DFT results

When the monoanion [Co(C10H13N2O8)(H2O)]⁻ in water solution (distorted octahedral, quartet, ligand bound by 2 amine N and 3 carboxyl O, protonated at carboxyl O; ligand, in any protonation state: ethylenediaminetetraacetate) is calculated with ωB97M-V/SMD//B3LYP-D4 with no outer waters, the WBI_min(Co–O_carboxyl) is 0.17, the max WBI(Co–O_carboxyl) is 0.20, the minimum Co–N(amine) Wiberg bond order is 0.13, the maximal Wiberg bond index from Co to a ligand amine N atom is 0.17 and the WBI(Co–OH₂) is 0.16.